Computed values

When self-trapped holes (a peroxide at charge +2) in amorphous Ga-Zn oxide (Ga:Zn = 1:2) is calculated with DFT-r2SCAN (remark: a learned potential made the glass; not checked against measurements, and a related check on crystals missed), the standard deviation over sites at the top of the valence band of the transition level (+2/0) is 0.24 eV and the standard deviation over sites at the top of the valence band of the transition level above valence band (+2/0) is 0.26 eV.